Calculated properties

GaInO4Zn [#160], Sr_Zn center, ordered model, q = 0, orientational average
functional: r2SCAN + T-matrix and Boltzmann transport
remark: this method missed its lab check; the real, disordered material conducts heat much less well
defect density required to reduce the lattice thermal conductivity by 10% at 300 K: 1.1e+19 cm^-3
defect density required to reduce the lattice thermal conductivity by 50% at 300 K: 2.8e+20 cm^-3

hexagonal GaN, P_i center, neutral spin-1/2 center, direction-averaged
functional: PBEsol (partly with r2SCAN force constants) + T-matrix and Boltzmann transport
remark: the same calculation in r2SCAN missed its lab check; leaves out scattering by the defect's spin or reorientation; from a small supercell, whose images affect the defect strongly
defect density required to reduce the lattice thermal conductivity by 10% at 300 K: 4.3e+18 cm^-3
defect density required to reduce the lattice thermal conductivity by 50% at 300 K: 6.2e+19 cm^-3